Computed values

1. C24H16Cl2CuN2O4 (P-1): r²SCAN+rVV10 Vzz(N) -5.75 ×10²¹ V/m², EFG asymmetry parameter η at the N site 0.21, absolute value of eQV_zz/h at the nitrogen nucleus 2.84 MHz, highest nuclear quadrupole resonance frequency of nitrogen 2.28 MHz, Vzz(Cu) -4.68 ×10²¹ V/m², EFG asymmetry parameter η at the Cu site 0.15
2. RbCrMo2O8 (P-3m1): r²SCAN+U Weiss temperature θW -12 K
3. Zn2AlAsO6 (C2/c): r2SCAN compression modulus 181 GPa
4. Na2AmCl6 (P4_2/mnm): HSE06 calculated lowest direct bandgap 1.90 eV
5. BaSr2Pd9 (R-3m): r2SCAN R at λ = 450 nm 48 %, R at λ = 550 nm 56 %, R at λ = 633 nm 53 %, R at λ = 650 nm 53 %
6. Rb2VSe2S (C2/m): r²SCAN+rVV10 n(Rb 4p) per atom summed over filled states 6.0, centre of gravity of the occupied Rb 4p states with respect to the top of the valence band -11.08 eV, n(V 3d) per atom summed over filled states 3.8, centre of gravity of the occupied V 3d states with respect to the top of the valence band -2.39 eV, n(Se 4p) per atom summed over filled states 4.9, centre of gravity of the occupied Se 4p states with respect to the top of the valence band -2.14 eV
7. RbBiMnF6 (P312): r²SCAN+U unsigned on-site spin magnetic moment (Mn, w/ SOC) 4.27 μB, net spin magnetic moment including spin–orbit interaction 5.00 μB per formula unit
8. Pd5CuSb (P4/mmm): r2SCAN volume per atom 16.3 Å^3/atom
9. PtAt2Br2 (Cmmm): r²SCAN+rVV10 shifted to the HSE06 gap calculated onset–gap separation (E_onset − E_gap) 0.32 eV, photon energy hν at the 10 per micron onset of direct absorption 1.73 eV, 589 nm absorption coefficient due to k-conserving transitions 26 per μm, theoretical maximum power conversion efficiency of a 0.5 μm thick solar cell from direct absorption 17.6 %
10. Ca4In3Sn (P4/mmm): r2SCAN average QTAIM charge of Ca 1.31 e, average QTAIM charge of In -1.27 e, average QTAIM charge of Sn -1.44 e
11. barium americate (BaAmO3) (C2/c): r²SCAN shifted to the HSE06 gap long-wavelength refractive index 2.34, electronic dielectric constant 5.47, refractive index at 589 nm 2.63, optical anisotropy Δn in the long-wavelength limit 0.392, birefringence Δn at 589 nm 0.756, photon energy hν at the 1 per micron onset of direct absorption 2.73 eV
12. C10H12CoNO7P (P-1): r²SCAN+rVV10 C11 49.2 GPa, C12 29.6 GPa, C13 17.4 GPa, C22 74.7 GPa, C23 21.6 GPa, C33 42.6 GPa
13. Dy3CuGeS7 (P6_3): r2SCAN average QTAIM charge of Dy 1.98 e, average QTAIM charge of Cu 0.38 e, average QTAIM charge of Ge 1.44 e, average QTAIM charge of S -1.11 e
14. Li16Nb2ON8 (R-3): r2SCAN valence-band separation Ev1 − Ev2 0.00 eV
15. Li4NiPd3O8 (C2/m): r²SCAN+U n-type DOS effective mass 0.70 m0, NC (300 K) 1.5e+19 per cm³, energy separation to the next conduction band of the same spin 0.13 eV, effective mass of holes 2.3 m0, density of states effective mass of holes 3.3 m0, NV (300 K) 1.5e+20 per cm³
16. Y5CoRh4 (P4/mmm): r2SCAN ħω_p 3.54 eV, root-mean-square Fermi velocity 5.05 ×10⁵ m/s, resistivity–mean free path product (ρλ) 21.9 ×10⁻¹⁶ Ω m², smallest principal plasma frequency 3.44 eV, largest principal value of ωp 3.75 eV, electrical resistivity times electron mean free path (ρ·λ) for transport along the best axis 21.3 ×10⁻¹⁶ Ω m²